First-principles data

r²SCAN run on TiSi2 in Fddd, S at a vacancy trap on the Si sublattice (remark: not checked against measurements) finished: log10 of the vacancy-to-host-atom ratio at which half of the sulfur is trapped at 100 °C = -66.8, log10 of the vacancy-to-host-atom ratio at which half of the sulfur is trapped at 400 °C = -37.1, log10 of the vacancy-to-host-atom ratio at which half of the sulfur is trapped at 800 °C = -23.3
r²SCAN run on AlIr in Pm-3m, S at a vacancy trap on the Ir sublattice (remark: not checked against measurements; the real crystal is probably full of vacancies, unlike this ideal one; the small cell strains the interstitial, raising its energy) finished: log10 of the vacancy-to-host-atom ratio at which half of the sulfur is trapped at 100 °C = -50.6, log10 of the vacancy-to-host-atom ratio at which half of the sulfur is trapped at 400 °C = -28.3, log10 of the vacancy-to-host-atom ratio at which half of the sulfur is trapped at 800 °C = -18.0
RPBE on rescaled r²SCAN geometries run on ScAl3 in Pm-3m, S at a vacancy trap on the Al sublattice (remark: not checked against measurements) finished: log10 of the vacancy-to-host-atom ratio at which half of the sulfur is trapped at 100 °C = -37.5, log10 of the vacancy-to-host-atom ratio at which half of the sulfur is trapped at 400 °C = -20.9, log10 of the vacancy-to-host-atom ratio at which half of the sulfur is trapped at 800 °C = -13.3